First-principles data

Compound; Symmetry; Functional; Remark; Largest atomic moment [μB]; Magnetisation [T]; Lead of parallel spins over the best other order [meV per magnetic atom]
monoclinic UNaCl₆; C2/m, #12; r2SCAN+rVV10; the magnetic order is undecided; 1.09; 0.05; 0.0